DFT results

* Zr3Ta5C8 in C2/m, neutral zirconium vacancy defect (site 2 of 2), cell size N_atoms = 48: DFT (PBEsol) density of electronic states g(E) within roughly 0.4 eV on either side of the Fermi level 0.266 states/eV per atom